compound, symmetry, system, functional, result
CaLa2SnN, "P4/mmm, tetragonal", -, PET-MAD-S 1.6 (machine-learned potential), lowest optical phonon at the zone centre (negative if imaginary) 77.50 cm⁻¹
Ga5P4Sb, Imm2, +0.5% biaxial strain in the (100) plane, PET-MAD-S 1.6 (machine-learned potential), "energy relative to the unstrained cell 0.540 meV/atom; mean in-plane stress, positive in tension 0.779 GPa"
BaAg2SnS2Te2, "C2, monoclinic", -, GGA-PBEsol, formation energy -0.62 eV/atom
GeTe2, "I4/mcm, tetragonal", -, r²SCAN, lattice constant a 6.729 Å; lattice constant c 7.510 Å; density 6.403 g/cm³; mean distance to the nearest neighbour 2.930 Å; mean distance from Ge to its 8 nearest neighbours 3.185 Å
TiRu2PtAl2, "Cmmm, orthorhombic", -, r²SCAN, density 9.924 g/cm³; mean distance to the nearest neighbour 2.592 Å; lattice constant a 4.282 Å; lattice constant b 12.52 Å; lattice constant c 3.116 Å; mean distance from the Pt site to its 8 nearest neighbours 2.648 Å
Cs2KMoI6, Fm-3m, -, r²SCAN, formation energy -1.35 eV/atom
Sn2SiGe2, "R3m, rhombohedral", -, rev-vdW-DF2, density of states within about 0.2 eV of the Fermi level 0.106 states/eV per atom
GaO, "Imm2, orthorhombic", -, r²SCAN, mean electronic relative permittivity 4.105; long-wavelength refractive index (mean over directions) 2.026
Li2InAlSeS3, "Cm, monoclinic", -, GGA-PBEsol, volume 21.5 Å³/atom
Rb2NaAlH6, "Fm-3m, cubic", -, r²SCAN, mean electronic relative permittivity 3.123; long-wavelength refractive index (mean over directions) 1.767; birefringence (extraordinary less ordinary index) 0.000
AlB4N5, R3m, at 15 GPa, HSE, calculated band gap 4.11 eV
TiTa2, "I4/mmm, tetragonal", -, WC, calculated band gap 0.00 eV